Calculated properties

When Ti3Ru4Zn [R-3m] is calculated with HSE06 hybrid DFT (remark: doubtful: it includes the strain energy of another functional's geometry), the heat of formation is -0.78 eV atom⁻¹.

We ran PET-MAD-S 1.6 (machine-learned potential) on NaAgCd2In2S6 [Pm] and found that its cell volume per atom is 25.6 Å³ per atom.